First-principles data

At the DFT-PBEsol level, Ba2HfSTe2Se in Immm (-0.8% (010) biaxial strain) shows an elastic strain energy of 1.658 meV/atom and a ⟨σ_∥⟩ (tension positive) of -0.934 GPa.

According to r²SCAN+rVV10, ZnCN2 in R-3m (-2% strain applied along the [1-100] axis) has a length of lattice vector a of 3.180 Å, a unit-cell parameter c of 14.06 Å, a density ρ of 4.206 g/cm³, a mean nearest-neighbor separation of 1.455 Å, a distance from nitrogen to the closest atom in its first coordination shell of 1.228 Å and a maximum first-shell N–neighbour separation r_max of 1.228 Å.

According to SevenNet-0 (machine-learned potential), TaNbPt14 in P-1 has a lowest zone-centre optic mode frequency (negative when imaginary) of 46.82 cm^-1.

According to LAK, BaPtSi in P2_13 has a N(E) within ~0.4 eV of E_F of 0.266 states/eV per atom.

According to r²SCAN+D3(BJ), ZrTeSe2 in Pm has a N(E) within ~0.2 eV of E_F of 0.117 states/eV per atom.

According to PBEsol+D3, Rb2CdGeSe4 in I-4 has a directionally averaged hole effective mass (harmonic mean) of 0.580 m0.

At the mBEEF level, Zr2NiPt in Pmc21 (remark: doubtful: it includes the strain energy of another functional's geometry) shows an enthalpy of formation of -0.9 eV atom⁻¹.

According to MS1, Ta5Pd2 in I4/mmm (+3.6% uniaxial strain along [100]) has a theoretical E_gap of 0.0 eV.

According to DFT-r2SCAN, RaSrCaFeS6 in F-43m has an enthalpy of formation of -1.3 eV atom⁻¹.

At the BEEF-vdW level, Mg4PdCu2 in R-3m shows a N(E) within ~0.2 eV of E_F of 0.378 states/eV per atom.

According to HSE06+D3, C36H30O6 in P-1 has a theoretical minimum direct band gap of 1.851 eV.

According to PET-OMat-S (machine-learned potential), Mn3PtPdNi7 in Pmmm has a V/N of 12 Å^3/atom.